Computed values

| compound | symmetry | system | theory | remark | result |
|---|---|---|---|---|---|
| HNEt2 adsorbed on Ir(111), with a quarter layer of O in fcc hollows (2×2) | - | coverage 0.98 per nm², intact | r2SCAN+rVV10 | not checked against measurements | adsorption energy (negative if bound) -1.81 eV |
| amorphous Ta2O5 | - | reaction Ta-O + HCl → Ta-Cl + H-O of one molecule with one Ta-O bond, lowest found in a search over such bonds | PBE0-D3(BJ) on r2SCAN+rVV10 geometries | barely checked against measurements; a learned potential made the glass; probably about 0.2 eV too low, to judge by coupled cluster on molecules; the search is unsure in glasses with a metal; the molecule may have easier ways to react; the attacked bond doesn't fully break; a higher saddle may lie on the way | TS energy (relative to the isolated molecule and bare glass) 0.40 eV |
| 4H-SiC | - | Sc–vacancy defect pair (ScSi–VSi), on the hexagonal site of Si and the quasi-cubic site of Si, net spin 3 μB at charge -2 and 2 μB at charge -3 | HSE06 | the same atoms are lower as another defect; the spin is unsure; the pair isn't bound at some charges | (-2/-3) CTL above the VBM 2.60 eV; (-2/-3) CTL below the CBM 0.54 eV |
| BN | F-43m | Se on N's site, in the growth that favours it most, with chemical potentials relative to the elements of -0.11 eV for Se and -2.26 eV for N | r2SCAN with HSE06 band edges + a hydrogenic model with r2SCAN's band mass | not converged with the cell's size; not checked against measurements | defect formation energy ΔH_D,q (q = 0, E_F = E_V) 9.96 eV |
| amorphous SiO2 with one OH group to six Si (modelled as Si36O75H6) | - | reaction Si-O + CH3OH → Si-OCH3 + H-O of one molecule with one Si-O bond, at one 1.63 Å bond picked for a low transition state, with the attacked Si bonded to 4 O, and the leaving O to 2 Si at an angle of 138° to the bond, with the molecule beside it, before it reacts | r2SCAN+rVV10 | the glass is a bond-switching model | net charge on the attacked Si by Bader partitioning 3.26 e; Bader charge on the leaving O atom -1.63 e; Bader effective charge of the O atom originating from the molecule -1.19 e; atoms-in-molecules (AIM) net charge of the transferred hydrogen 0.62 e |
| interfacial W in the Cu(111)/N-TaN(0001) coincidence interface (N-terminated TaN, WC structure type) | - | one solute atom per 0.66 nm², matched at 4:3 surface cells, rotated by 30°, TaN strained by -0.6% and -0.6% | r2SCAN | not checked against measurements; an idealized interface, with no sites tried inside the TaN; the two sides sheared, so it depends on the coverage; the fracture surfaces are metastable | free-surface segregation energy of a solute from a substitutional site in bulk Cu to the Cu fracture surface (negative if bound) 0.04 eV |
| In dangling bond with two As and one O back bonds near the interface between Al2O3 and In-terminated InAs(001) | - | 0.7 Å into the InAs from interface 2, the lower cation-terminated (001) face of InAs against Al2O3, total charge +1, reaction: In-H + H on an anion → bare In + H2 | HISS + transition-state theory with a kT/h prefactor | one path at one site in one model; not checked against measurements | log₁₀ of the forward reaction rate (s⁻¹) including zero-point energy at 125 °C 3.0; log₁₀ of the forward reaction rate (s⁻¹) including zero-point energy at 400 °C 7.3 |
| the reaction Al(acac)* → Al* + acac* on Al-terminated Ni2Al3(10-11) | - | acac: acetylacetonate | rev-vdW-DF2 | this method missed its lab check | activation energy from the adsorbed reactant 0.83 eV |
| baddeleyite (ZrO2) | - | Ca–Si defect pair (CaZr–SiZr), charge -2 | r2SCAN | - | Bader partial charge q on one oxygen atom lying 1.3 Å from the defect center -1.49 e; Bader partial charge q on one oxygen atom lying 1.4 Å from the defect center -1.49 e; Bader partial charge q on one oxygen atom lying 2.4 Å from the defect center -1.50 e; Bader partial charge q on one oxygen atom lying 2.6 Å from the defect center -1.35 e; Bader partial charge q on one oxygen atom lying 2.7 Å from the defect center -1.30 e; O QTAIM charge (single atom, 3.0 Å from the defect centre, lower-valued of 2 site types there) -1.52 e |
| the gas-phase protolysis AlH(CH3)2 + PH3 → AlH(CH3)(PH2) + CH4 | - | - | CCSD(T)//ωB97X-D3(BJ) | - | enthalpy change of the reaction at 298 K -50.1 kJ/mol |
| amorphous In-Ga-Zn oxide (In:Ga:Zn = 1:4:1) | - | O atom (bonded to 2 In and 2 Ga; 3.28 Å from the defect) at an O vacancy (charge 0; the missing O was bonded to 3 Ga; nearest metals Ga at 1.5 Å, Ga at 1.7 Å, Ga at 2.5 Å, Ga at 3.3 Å and Ga at 3.5 Å) | r2SCAN | not checked against measurements; a learned potential made the glass; with the core hole its sign may differ | ΔE_B(O 1s, initial state) with respect to the pristine-film O average 0.19 eV; initial-state O 1s core-level binding energy shift relative to the same atom in the defect-free structure -0.19 eV |
| amorphous In-Zn-O with In:Zn = 1:5 | - | O atom (bonded to 1 In and 2 Zn; to 1 In and 3 Zn without the defect; 1.60 Å from the defect) at interstitial H (charge -1; as a hydroxyl; nearest metals Zn at 2.4 Å, Zn at 2.5 Å, Zn at 2.7 Å, Zn at 2.8 Å and Zn at 2.8 Å) | r2SCAN | such values missed their lab check; a learned potential made the glass; it may ionize in a larger cell; metals trap two of the electrons, and in HSE06 such forms are almost never as stable as charge +1 | ¹⁷O QCC (C_Q) -3.56 MHz; EFG asymmetry parameter η 0.80 |
| the reactant complex of the gas-phase reaction CoCp(CO) + Si(OOH)(OSiH3)3 → CoH(OOSi(OSiH3)3)Cp(CO) | - | triplet; second reactant: a molecular model of a hydroperoxide; surface modeled: silica | ωB97M-V//ωB97X-D3(BJ) | not checked against measurements | 298 K enthalpy referenced to the isolated reactants -49.5 kJ/mol |
| cubic Y2O3 | #206 | F–Zr defect pair (FO–ZrY), charge -1, spin 1/2, on the Y site with 6 O at a mean 2.28 Å, about C1 symmetry, nucleus: Zr with 5 O at 2.07 to 2.44 Å, part of the defect, 3.94 Å from the atom with the most spin | HSE06 | hardly checked against measurements for such a metal; the isotropic part is numerically unsure by about 3 MHz; the isotropic part lacks core polarization | isotropic hyperfine parameter a for zirconium-91 -0.44 MHz |
| (2×1)-reconstructed Si(100) surface with one Si–OH and one Si–H per dimer, all Si–OH on the same side of the row | - | Cl atom (in Cl4Si2; bonded to Si; one of 4 alike) of the adsorbed product of the step O-H* + O-Si(SiCl3)Cl2* → (O)2Si(SiCl3)Cl* + HCl (earlier: Si2Cl6 binds at O-H and loses Cl as HCl; SiCl3 = trichlorosilyl), coverage 0.85 per nm² | r2SCAN+rVV10 | the surface is metastable, as it has a lower form; the product may have lower forms | d_Cl-Si 2.04 Å; height h above the top non-H atom of the adsorbate-free slab 4.0 Å |
| selenium-doped AlAs (F-43m) with a dopant concentration of 3.4×10²⁰ atoms/cm³ (1.56% of the arsenic replaced) | - | periodic array of neutral dopants, at the undoped r2SCAN lattice, no spin-orbit coupling | r2SCAN | not checked against measurements | E_F − E_C (undoped host with the same number of electrons in jellium) 0.219 eV |